Calculated properties

OH-terminated SiO₂(101) (α-cristobalite, single silanols, 4.9 OH nm⁻²), etch step (*O)3Si(SH) + H2O(g) → (*O)3Si(OH) + H2S(g) (H2O replacing SH), 1.63 nm² supercell; HSE06-D3(BJ)//r2SCAN+rVV10; computed energy gap E_g of the thin slab with its surface states prior to the reaction: 6.45 eV; vacuum-referenced highest occupied eigenvalue of the slab prior to the step: -7.90 eV; E_LUMO (slab, before reaction, vs. vacuum): -1.45 eV; computed transition-state bandgap of the thin slab with surface states: 5.39 eV; computed band gap E_g of the thin slab after reaction (surface states included, any gas-phase product removed): 7.76 eV; slab HOMO energy vs. vacuum after reaction, with any gas-phase product removed: -9.20 eV
bare Cu(111) substrate, ordered monolayer of the phosphonic acid C18H39O3P (R-PO(OH)2 → RPO3* + H2, R = octadecyl), coverage 4.55 molecules nm⁻², 1 per surface cell; r2SCAN+rVV10 on rev-vdW-DF2 geometries (remark: not checked against measurements); monolayer formation energy per molecule from the uncoated substrate and the vapor (negative values favorable): -2.41 eV; substrate workfunction (WF) before SAM deposition: 4.96 eV